Simulation summary

ordered Mg$_{0.5}$Zn$_{0.5}$O [P3m1], +1% biaxial strain parallel to (0001) | PBE | calculated bandgap energy 1.7 eV; vs observed: Mg0.5Zn0.5O (alloy): band gap = 4.5 eV (film, metastable solid solution)
SnSiGeO$_6$ [P1], -3% biaxial strain parallel to (001) | r²SCAN | calculated bandgap energy 3.7 eV
ordered Sn$_{0.125}$Si$_{0.375}$Ge$_{0.5}$ [P1], Cm ordering, 42% unlike pairs | GFN1-xTB (tight binding) (remark: doubtful: the gap is so narrow that the bands may be crossed or inverted) | calculated bandgap energy 0.1 eV
CsSrCl3 [Cm], -0.75% uniaxial strain along [100] | PBE0@PBE | calculated bandgap energy 7.2 eV